Computed values

[PBEsol] SrMn₂Bi₂ (P3̄m1, No. 164), at the lattice parameters of CaMn₂Bi₂: magnetic moment = 1.6 Bohr magnetons per atom
[GAM] MoIr5 (Cmmm), at 4 GPa: DOS within ~0.2 eV of E_F = 0.771 states/eV per atom